Calculated properties

AuSn₂ (No. 15), (001) face, 6.4 Å slab | hybrid DFT (HSE06) | electron work function: 4.38 eV
TiCoAl (Cmcm), (001) surface, 4.0 Å film | HSE12s | electron work function: 4.09 eV
PtCuGa₄ (No. 123), (101) face, 13.5 Å slab | hybrid DFT (HSE06) | electron work function: 4.26 eV
HfTiN2 (I41/amd), (001) surface, 6.5 Å film | DFT-LDA | electron work function: 2.59 eV
ordered Hf₀.₅Zr₀.₅Ag (No. 99), (110) face, 7.3 Å slab | hybrid DFT (HSE06) | electron work function: 4.15 eV
CaAuBi₂ (No. 139), (100) face, 9.4 Å slab | hybrid DFT (HSE06) | electron work function: 3.85 eV
NiRhF₆ (No. 148), (101̄0) face, 4.3 Å slab | DFT (PBEsol) | electron work function: 7.44 eV
Y₅Sn₃ (No. 140), (101) face, 5.4 Å slab | hybrid DFT (HSE06) | electron work function: 3.37 eV
Hf₃TaS₂Se₆ (No. 10), two-dimensional (2D) nanosheet, 1 monolayer | rev-vdW-DF2 | electron work function: 5.08 eV
LaRhP (No. 109), (110) face, 7.2 Å slab | MS-PBEl | electron work function: 3.24 eV
ordered Mg₀.₅Cd₀.₅Te (No. 12), (010) face, 6.3 Å slab | DFT (PBEsol) | electron work function: 4.65 eV
Au₄Ag (No. 12), (110) face, 6.9 Å slab | DFT (r2SCAN) | electron work function: 5.04 eV
MgHfSb (P4/nmm), (001) surface, 14.7 Å film | HSE12 | electron work function: 3.94 eV
Mg2Ir3Zn6, (100) film, about 9 Å thick (on the ordered crystal's own axes) | DFT-LDA | electron work function: 3.55 eV
FeNiSe₄ (No. 14), (001) face, 11.5 Å slab | DFT (r2SCAN) (remark: doubtful) | electron work function: 4.80 eV
WMo₂O₆ (No. 136), (100) face, 4.9 Å slab | HSE03 | electron work function: 4.85 eV